With HSE06@PBE, we obtain for a (1 0 0)-oriented surface of LiBeAs (space group P4/nmm) (5.6 Å film) a theoretical min. direct gap of 1.345 eV.
Calculations on a (1 0 0)-oriented surface of Cd2Sn3O8 (space group C2/m) (10.6 Å film) with PBEsol yield a theoretical min. direct gap of 1.664 eV.
Calculations on a (10-10)-oriented surface of dicalcium nitride hydride (space group P-3m1) (6.0 Å film) with vdW-DF-C09 yield a theoretical min. direct gap of 2.557 eV.
As measured, bulk PbSe (rocksalt, Fm-3m) has a smallest direct gap of 0.29 eV (300 K, direct). Calculations on a (0 0 1)-oriented surface of rock-salt lead(II) selenide (9.2 Å film) with HSE03 yield a theoretical min. direct gap of 1.080 eV.